First-principles data

Task: estimate the r²SCAN+rVV10 result for YAl3Si2O10 in Pnn2.
Answer: m_e* 0.45 m_0

Task: estimate the hybrid DFT (HSE06) result for KCaI3 in Cmcm.
Answer: average volume per atom 41 Å³/atom

Task: estimate the DFT (r2SCAN) result for AuSbS2 in P-1.
Answer: average volume per atom 28 Å³/atom

Task: estimate the PET-OMat-S (machine-learned potential) result for La6TeS12 in R-3.
Answer: average volume per atom 27 Å³/atom